Computed values

At the HSE06 level, AlAs2Ga3P2 (space group #160) shows a theoretical band gap of 2.0 eV.

At the HSE06 level, AgSr5 (space group #123) (-2% biaxial strain in the (100) plane) shows a theoretical band gap of 0.0 eV.

According to mTASK, Ga3BAs4 (space group Cm) has a theoretical band gap of 1.1 eV.

At the HSE06 level, CsO4OsRb (space group #82) (I-4 order with 100% unlike pairs) shows a theoretical band gap of 2.5 eV.

According to rSCAN, CsLiSeTe (space group #156) has a theoretical band gap of 0.4 eV.

According to r2SCANh, ZrS2 (space group Fd-3m) has a theoretical band gap of 1.3 eV. Experiment gives ZrS2 (phase not stated) a band gap of 1.68 eV (single crystal, 298 K, indirect, E perpendicular to c, optical transmission).

At the PBE0@PBE level, hexagonal La2O3 (+1% biaxial strain in the (11-20) plane) shows a theoretical band gap of 6.4 eV. Measurements on unstrained La2O3 (P-3m1) find a band gap of 5.4 eV.

According to HSE06, InPd5 (space group #12) (on the lattice of Pd5Ag) has a theoretical band gap of 0.0 eV.

According to HSE06, Au2Lu (space group #65) (on the lattice of UAu2) has a theoretical band gap of 0.0 eV.

At the GW (G₀W₀@r2SCAN) level, Pb3Si3N8 (space group P-6) (-1.6% biaxial strain in the (0001) plane) shows a theoretical band gap of 1.3 eV.

According to HSE06, Ga2S2Te (space group I41md) (+0.5% uniaxial strain along [100]) has a theoretical band gap of 3.1 eV.

At the vdW-DF-C09 level, Co5Si (space group #189) shows a theoretical band gap of 0.0 eV.

At the HSE06 level, Mn2O6SnZn (space group #146) (spins alternating (0001) planes) shows a theoretical band gap of 2.2 eV.

At the HSE06 level, C7Si5Ti2 (space group #160) shows a theoretical band gap of 1.7 eV.

According to GW (G₀W₀@r2SCAN), Al4InN2P3 (space group #160) (+1% biaxial strain in the (0001) plane) has a theoretical band gap of 1.0 eV.

At the r2SCANh level, C6H6Te6 (space group #14) shows a theoretical band gap of 2.6 eV.

At the HSE06 level, Pd2VMo2Se10 (space group P-3m1) shows a theoretical band gap of 0.0 eV.

At the rVV10 level, epsilon-NTi2 (-1.2% biaxial strain in the (100) plane) shows a theoretical band gap of 0.0 eV.

At the HSE06 level, BaFSbTe2 (space group #123) shows a theoretical band gap of 0.0 eV.

At the BLYP level, ordered Ge2.5Si2.5C (space group #8) (+1.6% uniaxial strain along [010]) shows a theoretical band gap of 0.0 eV.

At the WC level, Ag2BaS3SeSi (space group #35) shows a theoretical band gap of 0.6 eV.

According to LDA, CGe (space group #160) has a theoretical band gap of 2.1 eV.

At the PBEsol0 level, KLuO2 (space group #194) (at 5 GPa) shows a theoretical band gap of 6.3 eV.

According to GW (G₀W₀@HSE06), BaPbAl4Se4Te4 (space group C222) (on the lattice of BaCaAl4Se4Te4) has a theoretical band gap of 2.7 eV.

According to PBE0, Au2BiScSe4 (space group #38) (remark: doubtful) has a theoretical band gap of 1.5 eV.

At the SCAN0 level, Al4In2P3Sb3 (space group #156) shows a theoretical band gap of 1.1 eV.

At the HSE12s level, AuCa2LaSe4 (space group #65) shows a theoretical band gap of 1.7 eV.

According to sX-LDA, BaAgP (space group P63/mmc) has a theoretical band gap of 0.4 eV.

At the PBEsol level, HfIn2Rh4Si (space group #123) (-1% biaxial strain in the (001) plane) shows a theoretical band gap of 0.0 eV.

At the HSE06 level, AlCrHfRu (space group #216) (spins parallel) shows a theoretical band gap of 0.7 eV.

According to HSE06, Mg2HgCdTe4 (space group P3m1) has a theoretical band gap of 1.4 eV.

At the r²SCAN level, Fe6Ge6Re (space group #191) shows a theoretical band gap of 0.0 eV.